First-principles data

TiRh3Zn2 [Cmmm, No. 65]
functional: DFT (r2SCAN)
average QTAIM atomic volume of Ti: 8.8 Å^3
average QTAIM atomic volume of Rh: 17.1 Å^3
average QTAIM atomic volume of Zn: 10.9 Å^3

BaRh6Bi4 [P-6m2]
functional: DFT (r2SCAN)
total DOS at the Fermi energy calculated with SOC: 0.52 per eV per atom

LaVAs3 [Pbcm, No. 57]
functional: DFT (r2SCAN)
bulk resistivity times mean free path along the axis where the product is largest: 525 ×10⁻¹⁶ Ω m²

YSc2Ga4 [Immm, No. 71]
functional: DFT (r2SCAN)
density of states at the Fermi level: 0.61 per eV per atom

SrHAsO4·H2O [Pbca, No. 61]
functional: r2SCAN shifted to the HSE06 gap
energy at which direct absorption first reaches 1 per micrometre: 6.47 eV
computed offset of the absorption onset above the band gap: 0.31 eV
energy at which direct absorption first reaches 10 per micrometre: 7.14 eV
optical absorption coefficient for vertical transitions at a wavelength of 589 nm: 0.00 per μm
ideal solar conversion efficiency of a 0.5 micron thick PV cell without phonon-assisted absorption: 0.0 %

K2Cu2UTe4 [C2/m]
functional: r2SCAN+rVV10
net spin moment: 0.00 Bohr magnetons per atom

C4H8CdO6 [P21/c]
functional: r2SCAN + spin-orbit coupling
valence-band spin-splitting energy: 0.00 meV
linear-in-k valence-band spin-splitting parameter: 0.00 eV Å
conduction-band spin splitting Δc: 0.00 meV
conduction-band spin-splitting coefficient α: 0.00 eV Å

KAg2ReBr8 [P-1, No. 2]
functional: r2SCAN+rVV10
convex hull distance ΔE_hull: 45 meV/atom
cohesive energy of the solid: 2.90 eV/atom
mass density: 5.24 g/cm³
DFT+SOC formation energy: -0.632 eV/atom